Computed values

[PBE] CuHgSBr in #51, +3% biaxial strain in the (100) plane: maximum first-shell Cu–neighbour separation r_max = 2.798 Å, out-of-plane strain normal to (100) = -4.045 %